rhombohedral HfMgSe₃ (#148) | DFT (LDA) | atomic volume: 23.0 Å^3/atom
ZrRuNiIn (F-43m) | DFT (LDA) | atomic volume: 15.6 Å^3/atom
tetragonal Y₄P₃Se (#139) | DFT-PBEsol | lowest zone-center optical phonon frequency (negative if imaginary): 104.1 cm^-1 | phonon-limited in-plane resistivity ρab at 300 K: 15.24 μΩ·cm | phonon-limited resistivity along the c axis at 300 K: 17.09 μΩ·cm | e-ph coupling constant: 0.185 | electron mean free path λ (300 K): 16.31 nm
tetragonal Cd₄SeTe₃ (#115) | DFT (r2SCAN) | lowest zone-center optical phonon frequency (negative if imaginary): 32.64 cm^-1 | average lattice thermal conductivity at 300 K: 4.616 W m-1 K-1 | κL perpendicular to c at 300 K: 4.685 W m-1 K-1 | κL,c(300 K): 4.477 W m-1 K-1 | average κL at 300 K (isotopically pure): 4.682 W m-1 K-1